cubic ZrVF6 (Fm-3m); r2SCAN+U; largest atomic moment: 2.26 μB; magnetisation: 0.00 T; lead of parallel spins over the best other order: -4 meV per magnetic atom
tetragonal MgTi2O4 (I4_1/a); r2SCAN+U; largest atomic moment: 0.66 μB; magnetisation: 0.00 T; lead of parallel spins over the best other order: -10 meV per magnetic atom